Simulation summary

Task: estimate the one-shot HSE06 on r2SCAN+rVV10 orbitals and geometries result for an isolated slab with 8 metal-atom layers built from bulk antipolar Pbca Hf0.5Zr0.5O2 in the (001) orientation (indexed on a 10.0 × 5.2 × 5.1 Å cell, Hf and Zr in alternate planes, bare) (remark: not checked against measurements).
Answer: γ_surf (mean of both faces) 1.7 J/m^2, energy above the bulk monoclinic (P21/c) polymorph 412.6 meV per cation and bulk energy difference ΔE, parent phase minus monoclinic (P21/c) phase 55.1 meV per cation

Task: estimate the HSE06 on r2SCAN+rVV10 geometries result for an unsupported 8-cation-layer (101) slab cleaved from ferroelectric o-ZrO2 (Pca21) (polar axis c, at -3% biaxial strain, with 1 × (OH⁻ added on the positive face and H⁺ added on the negative face) per 35 Å² cell) (remark: not checked against measurements).
Answer: γ_surf (mean of both faces, relative to the equally strained crystal and free H2O at 0 K) 1.0 J/m^2, energy relative to the bulk monoclinic (P21/c) phase without strain and free H2O at 0 K 418.5 meV per cation and parent-crystal energy at the film's strain, referenced to the bulk monoclinic P21/c phase at zero strain 134.9 meV per cation

Task: estimate the r2SCAN on r2SCAN+rVV10 geometries result for a free-standing (011) film of 8 cation layers cut from monoclinic (P21/c) HfO2 (with 1 × (O replaced by NH) on each face per 37 Å² cell) (remark: not checked against measurements).
Answer: γ_surf (mean of both faces, relative to the crystal and free NH3 and H2O at 0 K) 2.2 J/m^2, total energy referenced to the monoclinic (P21/c) bulk crystal and isolated NH3 and H2O at T = 0 K 635.9 meV per cation and reaction energy relative to the bare film per O replaced by NH, with NH3 consumed and H2O released (negative if favorable) 1.012 eV